Calculated properties

With r²SCAN, we obtain for the (110) surface of Li2MgBr4 [Cmmm] (ending in half a plane of Li over 2 Br, from the bulk band edges) a valence band maximum below the vacuum level of 6.43 eV.